Simulation summary

Q: What does r²SCAN give for InAsO4·H2O (space group P-1)?
A: The E_hull is 0.0 meV atom⁻¹, the cohesive energy is 4.11 eV per atom and the crystal density is 4.56 g/cm³.
Measurements on InAsO4(H2O) (triclinic) find a density of 4.598 g/cm³ (calculated from X-ray cell).

Q: What does r²SCAN+rVV10 give for CaSn2N2 (space group R-3m)?
A: The calculated direct gap Eg,dir with spin-orbit coupling included is 1.60 eV.